Task: estimate the optPBE-vdW result for Zn substituting for Li in LiMnO2 in Fddd (1 in 8) (remark: doubtful: it includes the strain energy of another functional's geometry).
Answer: energy of substitution 2.9 eV

Q: What does HSE give for Si_P in InKP₂S₇ in C2, #5 (1 in 6) (remark: doubtful: it includes the strain energy of another functional's geometry)?
A: The energy of substitution is 0.4 eV.

Task: estimate the TM result for Cd_Zn in ordered Mg₀.₅Zn₀.₅S in Pmn2₁, #31 (1 in 16) (remark: doubtful: it includes the strain energy of another functional's geometry).
Answer: energy of substitution 0.3 eV

Task: estimate the HSE result for Ge substituting for Ga in Ag2Ga2Se3Te in C2 (1 in 8) (remark: doubtful: it includes the strain energy of another functional's geometry).
Answer: energy of substitution 1.9 eV

Task: estimate the GGA-PBEsol result for Sb_S (site 2 of 2) in ordered SnS₁.₅Se₀.₅ in C2, #5 (1 in 18).
Answer: energy of substitution 1.3 eV

Q: What does MACE-MPA-0+D3(BJ) (machine-learned potential) give for Sb substituting for Ge in Mg3ZnGe2O8 in R-3m (1 in 4)?
A: The energy of substitution is 2.2 eV.

Task: estimate the HSE result for Se substituting for O in ZrSiO4 in I41/amd (1 in 32).
Answer: energy of substitution 6.9 eV

Q: What does rVV10 give for Pb_In (site 1 of 4) in ordered InSe₀.₇₅S₀.₂₅ in R3m, #160 (1 in 16)?
A: The energy of substitution is 1.1 eV.